formula & system & theory & remark & ground-state q_Bader(Co) [e] & Co Bader charge (core-hole state, incl. hole charge) [e] & ground-state spin moment localized on Co [μ_B] & spin magnetic moment localised on the cobalt site with the core-level vacancy present [μ_B] \\
\hline
bare Co(0001) & surface Co atom (bonded to H and 9 Co; 0.1 Å above the adsorbate-free surface's top heavy atom) beside intact adsorbed SiH(NMe2)3, coverage 1.19 per nm² & r²SCAN on r²SCAN+rVV10 geometries & at best metastable, as a reacted form is lower & 0.00 & -0.09 & 1.71 & 0.46 \\